Calculated properties

r²SCAN+rVV10 with HSE06 band edges predicts that F-43m HoNiSb(110) on I-42d CuGaSe2(110) (remark: 4f levels left out) has a valence offset (film less substrate) of 0.539 eV and a conduction offset (film less substrate) of -0.411 eV.
r²SCAN+rVV10 with HSE06 band edges gives the R-3m Bi2Se3(0001)/Cmcm SnSe(010) interface a valence offset (film less substrate) of -1.22 eV and a conduction offset (film less substrate) of -1.49 eV.
r²SCAN+rVV10 with HSE06 band edges gives the I4/mmm Sr4P2O(001)/P2/c InNbO4(11-1) interface a valence offset (film less substrate) of 2.67 eV and a conduction offset (film less substrate) of -0.296 eV.
r²SCAN+rVV10 with HSE06 band edges predicts that the P2_1/c As2S3(010)/P-3m1 CaMg2As2(0001) interface has a valence offset (film less substrate) of -1.54 eV and a conduction offset (film less substrate) of -0.675 eV.
r²SCAN+rVV10 with HSE06 band edges gives the R-3m RbHoO2(0001)/P6_3/mmc InGaO3(10-10) interface (remark: 4f levels left out) a valence offset (film less substrate) of 2.38 eV and a conduction offset (film less substrate) of 4.15 eV.
r²SCAN+rVV10 with HSE06 band edges predicts that the P2_12_12_1 As2O5(100)/I-4 ZnGa2Te4(100) interface has a valence offset (film less substrate) of -3.55 eV and a conduction offset (film less substrate) of -1.30 eV.
r²SCAN+rVV10 with HSE06 band edges predicts that the F-43m AlP(111)A/R-3m RbLaO2(0001) interface, coincidence cell 3 has a valence offset (film less substrate) of -1.09 eV and a conduction offset (film less substrate) of -3.57 eV.
r²SCAN+rVV10 with HSE06 band edges gives C2/c NdNbO4(22-1) on P-421m BaTe3(100) (remark: 4f levels left out) a valence offset (film less substrate) of -2.97 eV and a conduction offset (film less substrate) of 0.828 eV.
r²SCAN+rVV10 with HSE06 band edges gives the Fd-3m Co3O4(110)/R3c BiFeO3(11-20) interface a valence offset (film less substrate) of 0.380 eV and a conduction offset (film less substrate) of 0.201 eV.
r²SCAN+rVV10 with HSE06 band edges gives the I4_1/amd TiO2(112)/P2_1/c La2Si2O7(011) interface a valence offset (film less substrate) of -2.09 eV and a conduction offset (film less substrate) of -5.44 eV.
r²SCAN+rVV10 with HSE06 band edges gives the Fm-3m NaBr(100)/F-43m GaSb(100) interface, coincidence cell 2 a valence offset (film less substrate) of -3.43 eV and a conduction offset (film less substrate) of 1.29 eV.
r²SCAN+rVV10 with HSE06 band edges gives the R-3c Cr2O3(01-12)/F-43m SiC(110) interface a valence offset (film less substrate) of -1.55 eV and a conduction offset (film less substrate) of 0.766 eV.
r²SCAN+rVV10 with HSE06 band edges gives the R-3m GeSb2Te4(0001)/R-3 CaPdF6(01-12) interface a valence offset (film less substrate) of 4.09 eV and a conduction offset (film less substrate) of -0.118 eV.
r²SCAN+rVV10 with HSE06 band edges gives P21/c Ba2TiO4(10-1) on Fm-3m PbS(110) a valence offset (film less substrate) of -2.37 eV and a conduction offset (film less substrate) of 2.96 eV.
r²SCAN+rVV10 with HSE06 band edges predicts that the P6_3mc CdS(11-20)/F-43m BAs(110) interface has a valence offset (film less substrate) of -1.58 eV and a conduction offset (film less substrate) of -1.14 eV.
r²SCAN+rVV10 with HSE06 band edges gives the F-43m GaSb(111)A/R3m MoS2(0001) interface a valence offset (film less substrate) of 1.03 eV and a conduction offset (film less substrate) of 0.237 eV.
r²SCAN+rVV10 with HSE06 band edges gives the Ia-3 Gd2O3(110)/Pm-3m TlCl(110) interface (remark: 4f levels left out) a valence offset (film less substrate) of -1.08 eV and a conduction offset (film less substrate) of 2.05 eV.
r²SCAN+rVV10 with HSE06 band edges predicts that the C2/m Sc2Si2O7(010)/P6_3mc BeO(10-10) interface has a valence offset (film less substrate) of -0.241 eV and a conduction offset (film less substrate) of -3.45 eV.
r²SCAN+rVV10 with HSE06 band edges gives the P-4m2 AlInAs2(100) [zincblende (110)]/I4/mmm Ba2ZnN2(110) interface, coincidence cell 2 a valence offset (film less substrate) of 0.487 eV and a conduction offset (film less substrate) of 0.701 eV.
r²SCAN+rVV10 with HSE06 band edges gives the Fm-3m Na2Se(111)/F-43m ZnSe(111)B interface, coincidence cell 4 a valence offset (film less substrate) of 0.178 eV and a conduction offset (film less substrate) of 0.784 eV.
r²SCAN+rVV10 with HSE06 band edges predicts that F-43m ZnSe(110) on P4mm BaTiO3(110) has a valence offset (film less substrate) of 2.63 eV and a conduction offset (film less substrate) of 1.69 eV.
r²SCAN+rVV10 with HSE06 band edges predicts that the P4/nmm PbBrF(001)/I4/mmm Ca4Sb2O(001) interface has a valence offset (film less substrate) of -2.94 eV and a conduction offset (film less substrate) of -1.04 eV.
r²SCAN+rVV10 with HSE06 band edges predicts that Fm-3m PbS(110) on I4/mmm CsAuCl3(100), fit 2 has a valence offset (film less substrate) of 0.916 eV and a conduction offset (film less substrate) of 0.520 eV.
r²SCAN+rVV10 with HSE06 band edges gives the Fm-3m BaO(100)/I4/mmm Nd2O2Te(102) interface (remark: 4f levels left out) a valence offset (film less substrate) of -1.57 eV and a conduction offset (film less substrate) of -0.512 eV.